Simulation summary

AlGa2S3 (Cm) was studied in PBEsol+D3(BJ), where its direction-averaged hole mass m_h (harmonic mean) equals 0.966 m₀.
Within PBEsol, Al3GaGe4O14 (P1) is found to have a direction-averaged hole mass m_h (harmonic mean) of 4.589 m₀ and an excess enthalpy over a mechanical mixture of C2/c Al₂Ge₂O₇ and C2/c Ga₂Ge₂O₇ of 1.181 meV/atom.
Cs₂PdTeSe (Pmc2₁) was studied in r²SCAN+D3(BJ), where its direction-averaged hole mass m_h (harmonic mean) equals 1.893 m₀.
RbCuH2 (Fd-3m) was studied in LDA, where its direction-averaged hole mass m_h (harmonic mean) equals 0.693 m₀, its arithmetic mean of the Voigt and Reuss shear moduli equals 29.89 GPa, its E_VRH equals 74.35 GPa, its highest Γ-point phonon frequency of the simulation cell equals 1838 1/cm, its Poisson's ratio from the Hill-averaged bulk and shear moduli equals 0.244 and its longitudinal sound velocity v_l (polycrystalline) equals 4.352 km s⁻¹.
Hf2TiS4Se2 (C2/m) was studied in optPBE-vdW (remark: doubtful: the gap is so narrow that the bands may be inverted), where its direction-averaged hole mass m_h (harmonic mean) equals 0.220 m₀.
Within PBEsol, Cs₂CaClI₃ (Immm) (remark: doubtful) is found to have a direction-averaged hole mass m_h (harmonic mean) of 1.420 m₀.
ordered GaP₀.₄Sb₀.₆ (Imm2) was studied in HLE16, where its direction-averaged hole mass m_h (harmonic mean) equals 0.087 m₀.
AuPS₂ (Pm) was studied in MS-PBEl (remark: doubtful), where its direction-averaged hole mass m_h (harmonic mean) equals 0.881 m₀.
Within vdW-DF2, CdSiP2 (I-42d) is found to have a direction-averaged hole mass m_h (harmonic mean) of 0.231 m₀. Measurements on CdSiP2 (I-42d) find a hole mass of 0.7 m_e (chalcopyrite).
ordered In₀.₂Ga₀.₈P₀.₂As₀.₈ (Imm2) was studied in PBEsol, where its direction-averaged hole mass m_h (harmonic mean) equals 0.072 m₀, its arithmetic mean of the Voigt and Reuss shear moduli equals 39.89 GPa, its E_VRH equals 100.3 GPa, its Poisson's ratio from the Hill-averaged bulk and shear moduli equals 0.257 and its Vickers hardness predicted by an empirical model equals 6.024 GPa.
MgSnSi2O6 (R3) was studied in PBEsol+D3(BJ), where its direction-averaged hole mass m_h (harmonic mean) equals 1.257 m₀.
Within LDA, a freestanding sheet of ordered InSe₀.₅S₀.₅ (P6₃mc) (1 layer) is found to have a direction-averaged hole mass m_h (harmonic mean) of 3.659 m₀.
Within WC, ordered K₃Zn₀.₅Cd₀.₅H₅ (I-42m) is found to have a direction-averaged hole mass m_h (harmonic mean) of 1.864 m₀.
Within r2SCAN, Ca₄GeSe₅ (I4) is found to have a direction-averaged hole mass m_h (harmonic mean) of 0.733 m₀.
A freestanding sheet of Sn₃S₄Se₂ (R3) (1 layer) was studied in rVV10, where its direction-averaged hole mass m_h (harmonic mean) equals 0.590 m₀.
A freestanding sheet of ScSbS₃ (P2₁/m) (1 layer) was studied in rev-vdW-DF2, where its direction-averaged hole mass m_h (harmonic mean) equals 0.757 m₀.